Simulation summary

- Ba1 O8 Pd1 V2 in No. 147, +1% (11-20) biaxial strain: HSE06 calculated minimum vertical band gap 3.442 eV
- Al2 Cu1 Pd1 Ta2 in No. 12: r²SCAN ρ 10.88 g/cc, mean nearest-neighbour distance 2.631 Å, a-axis lattice constant 8.598 Å, unit-cell parameter b 5.108 Å, lattice parameter c 4.986 Å, lattice parameter β (conventional cell) 125.2 deg
- Re1 Se2 Te2 W1 in No. 156: HISS calculated E_gap 0.0 eV
- Hf3Nb3Pd2 in Immm: PBEsol heat of formation -0.2 eV/atom
- Li3 S4 Ta1 in No. 215: PBEsol heat of formation -1.2 eV/atom
- Mg1 Mn1 Pt2 in No. 47, pressurized to 4.5 GPa: HSE06 mean atomic volume 15 Å3/atom
- Mg1 Se4 Zn3 in No. 156: LDA mean atomic volume 23 Å3/atom
- Mo1 Pt6 Ti1 in No. 123: r²SCAN mean atomic volume 15 Å3/atom